Computed values

stannite Cu₂CdGeSe₄, point defect Ru_Cd, 1 in every 4 substituted | r2SCAN+SOC | substitution energy E_sub: 2.42 eV
SnPt₃Se₈ [P-3m1], point defect In_Pt (site 1 of 2), 1 in every 9 substituted | PET-MAD-S 1.6 (machine-learned potential) (remark: doubtful: it includes the strain energy of another functional's geometry) | substitution energy E_sub: 0.08 eV